Simulation summary

(010) cotunnite-type calcium hydride surface, 7.1 Å thick film by PET-MAD-S 1.6+D3(BJ) (machine-learned potential) → γ_surf 0.86 J m⁻²
(100) YPt₂Ga₂ surface in I4/mmm, #139, 4.1 Å thick film by PET-OMAD-S (machine-learned potential) → γ_surf 1.30 J m⁻²
(001) orthorhombic Ni₃Sn₂ surface, 12.3 Å thick film by PET-OMat-S (machine-learned potential) → γ_surf 1.18 J m⁻²
(010) TaWO₄ surface in Cmmm, #65, 7.0 Å thick film by r2SCAN meta-GGA → γ_surf 1.38 J m⁻²
(112̄0) Ga₂NP surface in P3m1, #156, 3.6 Å thick film by vdW-DF2 (remark: doubtful: it includes the strain energy of another functional's geometry) → γ_surf 0.32 J m⁻²
(101̄0) ZrTi₂ surface in P6/mmm, #191, 4.0 Å thick film by DFT (PBEsol) → γ_surf 2.21 J m⁻²
L10 NiFe in P4/mmm, (110) surface, 10.7 Å film by MACE-MPA-0 (machine-learned potential) → γ_surf 2.58 J m⁻²
(001) B27 titanium monosilicide surface, 7.4 Å thick film by DFT (PBEsol) → γ_surf 2.71 J m⁻²
anatase TiO2 in I41/amd, (110) surface, 8.0 Å film by PET-MAD-S 1.6 (machine-learned potential) → γ_surf 1.32 J m⁻²; vs experiment: TiO2 (anatase, I41/amd): mean surface energy = 0.7 J/m²
(110) B11 TiAg surface in P4/nmm, #129, 6.1 Å thick film by DFT (PBEsol) → γ_surf 1.82 J m⁻²
(112̄0) SrZn₂Sb₂ surface in P3̄m1, #164, 6.7 Å thick film by r2SCAN meta-GGA (remark: doubtful: it includes the strain energy of another functional's geometry) → γ_surf 0.51 J m⁻²
FeB-type MnB in Pnma, (001) surface, 8.2 Å film by DFT (PBE) → γ_surf 3.24 J m⁻²
(110) gallium phosphide surface, 7.7 Å thick film by DFT-LDA → γ_surf 1.00 J m⁻²; vs experiment: surface energy = 1.9 J/m² (zinc-blende, (110) face)
(112̄0) Cu₅Zn₂ surface in R3̄m, #166, 6.6 Å thick film by DFT (PBEsol) (remark: doubtful: it includes the strain energy of another functional's geometry) → γ_surf 2.13 J m⁻²
(110) fluorite-type nickel disilicide surface, 3.8 Å thick film by MACE-MPA-0 (machine-learned potential) → γ_surf 1.25 J m⁻²
MoGeSi in I4mm, (110) surface, 11.5 Å film by r2SCAN meta-GGA → γ_surf 2.07 J m⁻²
(111) bcc iron surface, 8.2 Å thick film by EAM (force field) → γ_surf 2.00 J m⁻²; vs experiment: Fe (Im-3m): mean surface energy = 1.95 J/m² (in ultra high vacuum or helium)
(0001) germanium surface in P6₃/mmc, #194, 12.0 Å thick film by vdW-DF2 (remark: doubtful: it includes the strain energy of another functional's geometry) → γ_surf 0.23 J m⁻²; vs experiment: Ge (Fd-3m): surface energy = 1.06 J/m² ({111} implied)
(112̄0) InGaAs₂ surface in P3m1, #156, 6.2 Å thick film by r2SCAN meta-GGA → γ_surf 0.55 J m⁻²
(100) RuNi₂Si₆ surface in I4/mmm, #139, 5.8 Å thick film by DFT (PBEsol) (remark: doubtful: it includes the strain energy of another functional's geometry) → γ_surf 1.63 J m⁻²
AgBiOTe in P4/nmm, (100) surface, 6.1 Å film by DFT (PBEsol) → γ_surf 0.58 J m⁻²
CrB in Cmcm, (001) surface, 5.8 Å film by MACE-MPA-0 (machine-learned potential) → γ_surf 3.53 J m⁻²
(010) NbW surface in Cmmm, #65, 6.7 Å thick film by DFT (PBE) (remark: doubtful: it includes the strain energy of another functional's geometry) → γ_surf 2.69 J m⁻²
(001) Pt₂Ni₃ surface in C2/m, #12, 4.2 Å thick film by vdW-DF-cx (remark: doubtful: it includes the strain energy of another functional's geometry) → γ_surf 2.97 J m⁻²